{"compound": "hexagonal Mg₃CdB₈ (magnesium cadmium boride)", "space_group": "P6/mmm", "method": "hybrid DFT (HSE06)", "near-Fermi-level density of states (DOS, window half-width ≈ 0.4 eV) [states/eV per atom]": 0.158}
{"compound": "cubic Zr-Rh-Sn compound Zr₆RhSn", "space_group": "Pm3̄", "system": "Cu_Rh center, substitution level 1/4", "method": "DFT (r2SCAN)", "a [Å]": 5.528, "doped-site bond distance d_avg, averaged over the 12 nearest neighbours [Å]": 3.100, "change in average atomic volume [%]": 0.270}
{"compound": "tetragonal Sr₂SnO₄ (strontium tin oxide)", "space_group": "P4₂/ncm", "method": "hybrid DFT (HSE06)", "remark": "doubtful: it includes the strain energy of another functional's geometry", "formation energy per atom [eV atom⁻¹]": -2.44}
{"compound": "tetragonal BaScAs (barium scandium arsenide)", "space_group": "P4/nmm", "system": "(101) facet, film 4.0 angstroms in thickness", "method": "optB88-vdW", "work function Φ [eV]": 3.22}